First-principles data

Compound & Case & Functional & Remark & Thermochemical onset at 0 K [eV] \\
\hline
ionizing collision of an electron with a free RhOCl molecule producing RhO + Cl⁺ + 2e & - & CCSD(T)//ωB97X-D3(BJ) & not checked against measurements; some of this molecule's thresholds have a large triples correction & 16.21 \\
the gas-phase dissociative electron attachment e⁻ + Si(SiCl3)Cl2 → SiCl2 + SiCl3⁻ & - & ωB97M-V//ωB97X-D3(BJ) & not checked against measurements & -1.61 \\
dissociative electron capture by gaseous CF$_{2}$Br to give CF$_{2}$ + Br⁻ & - & CCSD(T)//ωB97X-D3(BJ) & not checked against measurements & -1.95 \\
the gas-phase ion-pair formation e⁻ + AcOH → OAc⁺ (rearranged) + H⁻ + e⁻ & parent molecule: acetic acid & r2SCAN-D4//ωB97X-D3(BJ) & not checked against measurements & 11.58 \\
dissociative ionization of gaseous MoO(NH$_{2}$) to MoO⁺ + NH$_{2}$ + 2e⁻ by electron impact & - & CCSD(T)//ωB97X-D3(BJ) & not checked against measurements; some of this molecule's thresholds have a large triples correction; a ground state's spin is unsure & 11.46 \\
dissociative electron capture by gaseous MoF$_{3}$Cl to give MoF$_{2}$Cl + F⁻ & - & B2GP-PLYP-D3(BJ)//ωB97X-D3(BJ) & not checked against measurements & 1.22 \\
gas-phase dissociative ionization e⁻ + MoO2Cl(NEt2) → MoO2Cl⁺ + NEt2 + 2 e⁻ & - & ωB97M-V//ωB97X-D3(BJ) & not checked against measurements & 12.99 \\
gas-phase dissociative electron attachment e⁻ + GaMe(OMe)2 → Ga(OMe)2⁻ + CH3 & - & r2SCAN-D4//ωB97X-D3(BJ) & not checked against measurements & 0.87 \\
the gas-phase dissociative ionization e⁻ + TiF4(thf) → TiF3(thf) + F⁺ + 2 e⁻ & thf: tetrahydrofuran & r2SCAN-D4//ωB97X-D3(BJ) & not checked against measurements & 23.39 \\
the gas-phase dissociative electron attachment e⁻ + TiCl2Br2 → TiClBr2 + Cl⁻ & - & r2SCAN-D4//ωB97X-D3(BJ) & not checked against measurements & 0.59 \\
gas-phase dissociative electron attachment e⁻ + Cu(acac)(N2) → Cu(acac)⁻ + N2 & acac: acetylacetonato & r2SCAN-D4//ωB97X-D3(BJ) & not checked against measurements & 0.64 \\
ionizing collision of an electron with a free BCl(OH) molecule producing B(OH) + Cl⁺ + 2e & - & ωB97M-V//ωB97X-D3(BJ) & not checked against measurements & 16.00 \\
the gas-phase dissociative ionization e⁻ + ZrCp(NH2)2 → Zr(NH2)2 + Cp⁺ + 2 e⁻ & - & r2SCAN-D4//ωB97X-D3(BJ) & not checked against measurements; a ground state's spin is unsure & 12.62 \\
the gas-phase ion-pair formation e⁻ + HOCO → C(OH)⁺ + O⁻ + e⁻ & parent molecule: hydroxyformyl radical & ωB97M-V//ωB97X-D3(BJ) & not checked against measurements & 12.99 \\
gas-phase DEA pathway from MoCl$_{5}$(NH$_{2}$) to the fragment anion NH$_{2}$⁻ and its neutral counterpart MoCl$_{5}$ & - & r2SCAN-D4//ωB97X-D3(BJ) & not checked against measurements & 1.02 \\
gas-phase dissociative ionization e⁻ + MoCl4(PMe3)2 → MoCl3(PMe3)2⁺ + Cl + 2 e⁻ & - & ωB97M-V//ωB97X-D3(BJ) & not checked against measurements & 9.24 \\
the gas-phase dissociative electron attachment e⁻ + FeF(CO)4 → FeF(CO)3⁻ + CO & - & r2SCAN-D4//ωB97X-D3(BJ) & not checked against measurements; the double hybrid and the other functionals disagree & -1.69 \\
gas-phase dissociative ionization e⁻ + Htfac → CH3C(O)CHC(CF2)OH⁺ + F + 2 e⁻ & parent molecule: trifluoroacetylacetone (enol) & r2SCAN-D4//ωB97X-D3(BJ) & - & 12.76 \\
gas-phase dissociative electron attachment e⁻ + InMe2(OPh) → InMe2 + OPh⁻ & - & ωB97M-V//ωB97X-D3(BJ) & not checked against measurements & 0.69 \\
dissociative ionization of gaseous TeCl(NCO) to TeCl⁺ + NCO + 2e⁻ by electron impact & - & r2SCAN-D4//ωB97X-D3(BJ) & not checked against measurements & 11.17 \\
gas-phase dissociative electron attachment e⁻ + TiCp(OMe)3 → TiCp(OMe)2⁻ + OCH3 & - & PBE0-D3(BJ)//ωB97X-D3(BJ) & not checked against measurements; a ground state's spin is unsure & 3.52 \\
dissociative electron ionisation of an isolated CHFBrI molecule into CFBrI⁺, atomic hydrogen and 2 outgoing electrons & - & ωB97M-V//ωB97X-D3(BJ) & - & 11.84 \\
dissociative ionization of gaseous LaCl$_{3}$(OH$_{2}$) to LaCl$_{3}$⁺ + H$_{2}$O + 2e⁻ by electron impact & - & PBE0-D3(BJ)//ωB97X-D3(BJ) & not checked against measurements & 10.91 \\
the gas-phase dissociative electron attachment e⁻ + ZnH(SMe) → Zn(SMe)⁻ + H & - & r2SCAN-D4//ωB97X-D3(BJ) & not checked against measurements & 1.69 \\